Calculated properties

Task: estimate the phonons alone in r2SCAN, at 300 K result for W3Mo4 (I4/mmm).
Answer: electronic mean free path ℓ at T = 300 K calculated with r²SCAN 13.7 nm

Task: estimate the phonons alone in r2SCAN, at 300 K result for Sc6O5 (C2/m).
Answer: electronic mean free path ℓ at T = 300 K calculated with r²SCAN 2.3 nm